DFT results

At the GFN1-xTB (tight binding) level, ordered Sn<sub>0.5</sub>Ge<sub>0.25</sub>Si<sub>0.25</sub> in No. 160 shows a volume of 27.7 Å³ per atom.
At the SevenNet-l3i5+D3(BJ) (machine-learned potential) level, SrCaHf<sub>2</sub>O<sub>6</sub> in No. 123 shows a formation energy of -3.39 eV per atom.